crystal & space group & system & observed & functional & remark & calculated band-gap energy [eV] \\
\hline
In(OH)3 & R-3 & - & In(OH)3 (Im-3): band gap 5.15 eV & rVV10 & - & 2.6 \\
ilmenite NiTiO3 & R-3 & - & - & B3LYP & - & 4.5 \\
NaCl-type SrS & - & - & band gap 4.3 eV (rock salt, indirect) & r2SCAN+D3 & - & 2.9 \\
CsSbS$_{2}$ & #14 & using the r2SCAN-rVV10 relaxed structure & - & G0W0@HSE06 & - & 3.3 \\
orthorhombic YFeO$_{3}$ & - & at the r2SCAN+U geometry & band gap 2.6 eV & G0W0@HSE06 & - & 4.4 \\
K$_{2}$CuGa$_{3}$Se$_{6}$ & #15 & - & - & LAK & - & 1.6 \\
Tl4Ta2S11 & P-1 & - & - & PBE+D3 & D3 may have made this false & 1.4 \\
NbBr$_{5}$ & #2 & using the r2SCAN-rVV10 relaxed structure & NbBr5 (phase not stated): band gap 2.0 eV & evGW0 & - & 3.3 \\
RbPSe6 & Pca21 & - & - & r2SCANh & - & 2.7 \\
zinc-blende GaSb & F-43m & on the r2SCAN+rVV10 structure & band gap 0.72 eV (sphalerite, at Γ) & r2SCAN0 & - & 1.6 \\
BaHgS$_{2}$ & #26 & using the r2SCAN-rVV10 relaxed structure & - & r2SCANh & - & 2.0 \\
Ca$_{4}$LaO(BO$_{3}$)$_{3}$ & #8 & - & - & DFT-LDA & - & 4.4 \\